First-principles data

formula, system, method, remark, result
Ni at the Rh(111)/bilayer graphene coincidence interface, "one solute atom per 0.81 nm², matched at 13:16 surface cells, rotated by 13.9°, graphene strained by -1.6% and -1.6%", rev-vdW-DF2, "the same calculation in r2SCAN missed its lab check; an idealized interface, with no sites tried inside the graphene", "W_sep(with solute) − W_sep(clean) per solute atom (Rice-Wang, solute on the graphene fracture surface) 3.28 eV"
Al at the coincidence interface of Ru(0001) with β-Si3N4(0001), "one solute atom per 1.58 nm², matched at 25:3 surface cells, rotated by 30°, Si3N4 strained by 2.6% and 2.6%", DFT-PBEsol, "the same calculation in r2SCAN missed its lab check; an idealized interface, with no sites tried inside the Si3N4; the fracture surfaces are metastable; includes a transfer of charge that parted faces wouldn't have", "free-surface minus interface segregation energy per solute atom (Rice-Wang, negative = embrittling), with the solute on the Si3N4 fracture surface -0.02 eV"
Mn substituting for Sc at the coincidence interface of Al3Sc(111) with two sheets of graphene, "one solute atom per 0.87 nm², matched at 3:16 surface cells, rotated by 30°, graphene strained by 1.8% and 1.8%", RPBE+D4, "the same calculation in r2SCAN missed its lab check; an idealized interface, with no sites tried inside the graphene", "free-surface minus interface segregation energy per solute atom (Rice-Wang, negative = embrittling), with the solute on the Al3Sc fracture surface 0.01 eV"
Y solute atom at the [1-10]-axis Σ11 symmetric tilt CSL boundary on the (113) plane of fcc Cu, one solute atom per 0.85 nm², RPBE, only its sign in r2SCAN was checked against measurements, "Rice-Wang strengthening energy per solute atom (positive = strengthening, negative = embrittling), solute in its most stable site on either fracture surface -0.75 eV"
chromium at the coincidence-lattice interface of rhodium (111) with the titanium-terminated (111) face of TiN, "one solute atom per 1.00 nm², matched at 16:13 surface cells, rotated by 13.9°, TiN strained by -0.4% and -0.4%", DFT-PBEsol, "the same calculation in r2SCAN missed its lab check; an idealized interface, with no sites tried inside the TiN; the conductor would break within itself first", "free-surface minus interface segregation energy per solute atom (Rice-Wang, negative = embrittling), with the solute on the Rh fracture surface -0.42 eV"
Ni at the Mo(110)/TaN(0001) coincidence interface with N-terminated WC-type TaN, "one solute atom per 1.05 nm², matched at 15:14 surface cells, rotated by 0.4°, TaN strained by 1.4% and -0.7%", DFT-r2SCAN, "this method missed its lab check; an idealized interface, with no sites tried inside the TaN; the fracture surfaces are metastable", "free-surface minus interface segregation energy per solute atom (Rice-Wang, negative = embrittling), with the solute on the Mo fracture surface -0.89 eV; change in work of separation per unit area (solute on the Mo fracture surface) -0.14 J/m²"
V at the Σ11 (113)[1-10] symmetric tilt grain boundary in fcc Rh, one solute atom per 0.84 nm², RPBE, only its sign in r2SCAN was checked against measurements, "effect of solute on work of separation, per solute atom, Rice-Wang (positive = cohesion-enhancing, negative = embrittling), without solute rearrangement to other surface sites 0.19 eV"
W substituting for Si at the coincidence interface of C54 TiSi2(001) with Ru(0001), "one solute atom per 0.79 nm², matched at 1:3 surface cells, rotated by 29.9°, Ru strained by 2% and 1.4%, with a the shortest axis and c the longest", DFT-r2SCAN, "this method missed its lab check; an idealized interface, with no sites tried inside the Ru; the conductor would break within itself first", "free-surface minus interface segregation energy per solute atom (Rice-Wang, negative = embrittling), with the solute on the Ru fracture surface 0.88 eV; change in work of separation per unit area (solute on the Ru fracture surface) 0.18 J/m²"
Mn on the Si site at the Si-terminated CoSi2(111)/Si-terminated 3C-SiC(111) coincidence interface, "one solute atom per 1.10 nm², matched at 9:13 surface cells, rotated by 13.9°, SiC strained by 1.5% and 1.5%", DFT-r2SCAN, "this method missed its lab check; an idealized interface, with no sites tried inside the SiC", "free-surface minus interface segregation energy per solute atom (Rice-Wang, negative = embrittling), with the solute on the CoSi2 fracture surface -0.26 eV; segregation-induced change in W_sep per unit area (solute staying on the CoSi2 fracture surface) -0.04 J/m²"
Mn substituting for Mo at the coincidence interface of tetragonal MoSi2(110) with Ta-terminated WC-type TaN(0001), "one solute atom per 0.71 nm², matched at 4:9 surface cells, rotated by 0.1°, TaN strained by 2.8% and 2.5%", RPBE, "the same calculation in r2SCAN missed its lab check; an idealized interface, with no sites tried inside the TaN; the conductor would break within itself first", "free-surface minus interface segregation energy per solute atom (Rice-Wang, negative = embrittling), with the solute on the MoSi2 fracture surface -0.15 eV"
V at the Mo(001)/TiN(001) coincidence interface, "one solute atom per 0.79 nm², matched at 8:9 surface cells, rotated by 45°, TiN strained by -0.7% and -0.7%", RPBE, "the same calculation in r2SCAN missed its lab check; an idealized interface, with no sites tried inside the TiN", "free-surface minus interface segregation energy per solute atom (Rice-Wang, negative = embrittling), with the solute on the TiN fracture surface 3.51 eV"
Co replacing Al at the coincidence interface of RuAl(110) with O-terminated α-quartz SiO2(0001), "one solute atom per 1.26 nm², matched at 10:6 surface cells, rotated by 0°, SiO2 strained by 1.1% and -1%", RPBE, "the same calculation in r2SCAN missed its lab check; an idealized interface, with no sites tried inside the SiO2; the partner has distorted; the host has moments that may be an artifact; the interface was relaxed in a higher electronic state; may depend strongly on the coverage; the conductor would break within itself first; the fracture surfaces are metastable; the bare oxygen-rich face may have a lower form", "free-surface minus interface segregation energy per solute atom (Rice-Wang, negative = embrittling), with the solute on the RuAl fracture surface -0.40 eV"
S replacing Ni at the coincidence interface of NiAl(110) with O-terminated α-quartz SiO2(0001), "one solute atom per 1.74 nm², matched at 15:8 surface cells, rotated by 30°, SiO2 strained by 2.9% and 0.8%", DFT-r2SCAN, "this method missed its lab check; an idealized interface, with no sites tried inside the SiO2; the partner has distorted; the fracture surfaces are metastable; a lower, rearranged form isn't counted; the conductor would break within itself first; the bare oxygen-rich face may have a lower form", "free-surface minus interface segregation energy per solute atom (Rice-Wang, negative = embrittling), with the solute on the NiAl fracture surface -1.10 eV; segregation-induced change in W_sep per unit area (solute staying on the NiAl fracture surface) -0.10 J/m²"
Mg at the coincidence interface of Ru(0001) with bcc Ta(110), "one solute atom per 0.76 nm², matched at 6:5 surface cells, rotated by 19.5°, Ta strained by 0.2% and -1.8%", DFT-r2SCAN, "this method missed its lab check; an idealized interface, with no sites tried inside the Ta; the conductor would break within itself first", "free-surface minus interface segregation energy per solute atom (Rice-Wang, negative = embrittling), with the solute on the Ru fracture surface -1.35 eV; change in work of separation per unit area (solute on the Ru fracture surface) -0.28 J/m²"
interstitial B at the metastable form of the coincidence interface of C54 TiSi2(001) with N-terminated TiN(111), "one solute atom per 1.38 nm², matched at 7:19 surface cells, rotated by 4.2°, TiN strained by -3.1% and -3.6%, with a the shortest axis and c the longest", DFT-PBEsol, "the same calculation in r2SCAN missed its lab check; an idealized interface, with no sites tried inside the TiN; the clean interface may be only metastable; the fracture surfaces are metastable; may depend strongly on the coverage; the conductor would break within itself first", "free-surface minus interface segregation energy per solute atom (Rice-Wang, negative = embrittling), with the solute on the TiSi2 fracture surface -0.51 eV"
F at the bcc W Σ13 (510)[001] symmetric tilt boundary, one solute atom per 0.77 nm², DFT-r2SCAN, only its sign was checked against measurements; the fracture surfaces are metastable, "effect of solute on work of separation, per solute atom, Rice-Wang (positive = cohesion-enhancing, negative = embrittling), without solute rearrangement to other surface sites -3.27 eV; change in ideal work of separation per area, solute remaining where cleavage leaves it -0.68 J/m²"
substitutional S on the Al site at the coincidence-site interface of Al-terminated θ-CuAl2(001) and TiN(001), "one solute atom per 0.72 nm², matched at 1:4 surface cells, rotated by 0°, TiN strained by 0.3% and 0.3%", DFT-PBEsol, "the same calculation in r2SCAN missed its lab check; an idealized interface, with no sites tried inside the TiN", "free-surface minus interface segregation energy per solute atom (Rice-Wang, negative = embrittling), with the solute on the TiN fracture surface 0.13 eV"
Al substituting for Mo at the (103)[010] symmetric tilt grain boundary in C11b MoSi2, one solute atom per 0.99 nm², RPBE, not checked against measurements, "Rice-Wang strengthening energy per solute atom (positive = strengthening, negative = embrittling), solute in its most stable site on either fracture surface -2.39 eV"
Cl substituting for Si at the coincidence interface of tetragonal MoSi2(110) with N-terminated wurtzite AlN(000-1), "one solute atom per 0.71 nm², matched at 4:9 surface cells, rotated by 0.1°, AlN strained by -2.8% and -3.1%", DFT-r2SCAN, "this method missed its lab check; an idealized interface, with no sites tried inside the AlN; the conductor would break within itself first; the fracture surfaces are metastable; includes a transfer of charge that parted faces wouldn't have", "free-surface minus interface segregation energy per solute atom (Rice-Wang, negative = embrittling), with the solute on the AlN fracture surface -1.32 eV; segregation-induced change in W_sep per unit area (solute staying on the AlN fracture surface) -0.30 J/m²"
S_Cu at the Al-terminated θ-CuAl2(001)/Ta-terminated WC-type TaN(0001) coincidence interface, "one solute atom per 1.08 nm², matched at 3:15 surface cells, rotated by 15°, TaN strained by 0.1% and -3.7%", RPBE, "the same calculation in r2SCAN missed its lab check; an idealized interface, with no sites tried inside the TaN; the fracture surfaces are metastable; may depend strongly on the coverage; the conductor would break within itself first", "free-surface minus interface segregation energy per solute atom (Rice-Wang, negative = embrittling), with the solute on the CuAl2 fracture surface -1.82 eV"
Cu replacing Rh at the coincidence interface of RhAl(110) with O-terminated α-quartz SiO2(0001), "one solute atom per 1.25 nm², matched at 10:6 surface cells, rotated by 0°, SiO2 strained by 0.9% and -1.1%", RPBE, "the same calculation in r2SCAN missed its lab check; an idealized interface, with no sites tried inside the SiO2; the partner has distorted; the conductor would break within itself first; the fracture surfaces are metastable; the bare oxygen-rich face may have a lower form", "free-surface minus interface segregation energy per solute atom (Rice-Wang, negative = embrittling), with the solute on the RhAl fracture surface 0.42 eV"
S at the coincidence interface of Cu(111) with two sheets of 2H-MoS2, "one solute atom per 1.04 nm², matched at 19:12 surface cells, rotated by 6.6°, MoS2 strained by -0.2% and -0.2%", r²SCAN+rVV10, "the same calculation in r2SCAN missed its lab check; an idealized interface, with no sites tried inside the MoS2; includes a transfer of charge that parted faces wouldn't have", "free-surface minus interface segregation energy per solute atom (Rice-Wang, negative = embrittling), with the solute on the MoS2 fracture surface 1.53 eV; segregation-induced change in W_sep per unit area (solute staying on the MoS2 fracture surface) 0.24 J/m²"
P_Ru substitutional defect at the RuAl(110)/Ti(0001) coincidence-lattice interface, "one solute atom per 1.26 nm², matched at 10:18 surface cells, rotated by 5.3°, Ti strained by -2.2% and -4.2%", DFT-PBEsol, "the same calculation in r2SCAN missed its lab check; an idealized interface, with no sites tried inside the Ti; the conductor would break within itself first", "free-surface minus interface segregation energy per solute atom (Rice-Wang, negative = embrittling), with the solute on the Ti fracture surface -2.00 eV"
Zn at the coincidence interface of Ru(0001) with N-terminated wurtzite AlN(000-1), "one solute atom per 0.76 nm², matched at 4:3 surface cells, rotated by 30°, AlN strained by 0.5% and 0.5%", RPBE, "the same calculation in r2SCAN missed its lab check; an idealized interface, with no sites tried inside the AlN", "free-surface minus interface segregation energy per solute atom (Rice-Wang, negative = embrittling), with the solute on the Ru fracture surface -0.53 eV"